Simulation summary

Formula & System & Theory & Remark & Result \\
\hline
amorphous SiO$_2$ film surface with an areal OH density of 4.1/nm² & reaction [C4H7O2]* + Ru(tmm)(CO)3 → [C4H7O2]Ru(tmm)(CO)2* + CO (Ru(tmm)(CO)3 = tricarbonyl(trimethylenemethane)ruthenium) at a full inhibitor layer of butanoic acid (bound by nPrCOOH + OH* → C4H7O2* + H2O; 3.4 per nm²), less one molecule per cell,, supercell area 1.45 nm², p$_{gas}$ = 10 Pa & transition-state theory on HSE06-D3(BJ)//r²SCAN+rVV10 & not checked against measurements; an unconfirmed saddle; one patch of a glass that a learned potential made; the separated products may be too high; the slab has a lower form; with estimated vibrations & log10 of the net rate per site in s⁻¹, ignoring competing reactions (150 °C) -15.3; log10 of the net rate per site in s⁻¹, ignoring competing reactions (250 °C) -12.7; log10 of the net rate per site in s⁻¹, ignoring competing reactions (350 °C) -10.9 \\
a-Si$_3$N$_4$ with 4.3 NH$_2$/nm² and 4.3 NH/nm² & reaction N-H* + GeCl4 → N-GeCl3* + HCl, supercell area 1.16 nm², p$_{gas}$ = 10 Pa & transition-state theory on optB88-vdW//r²SCAN+rVV10 & r2SCAN+rVV10 missed its lab check on sticking probabilities; includes a surface proton's move; its edge-sharing tetrahedra may be unusually reactive; one patch of a glass that a learned potential made; the adsorbed by-product has given its proton to another atom; the slab has a lower form & log10 of the net rate per site in s⁻¹, ignoring competing reactions (150 °C) 3.3; log10 of the net rate per site in s⁻¹, ignoring competing reactions (250 °C) 2.7; log10 of the net rate per site in s⁻¹, ignoring competing reactions (350 °C) 2.1; log10 of the net rate per site in s⁻¹, ignoring competing reactions (450 °C) 1.7 \\